Computed values

* P2Se3, sheet, +1% uniaxial strain in its plane, at right angles to a shortest lattice vector: r2SCAN electron affinity 3.57 eV
* cubic WO3, under biaxial strain of +2% in the (001) plane: PET-OMat-S (machine-learned potential) (remark: without LO-TO splitting) highest optical phonon frequency at Γ 602 cm⁻¹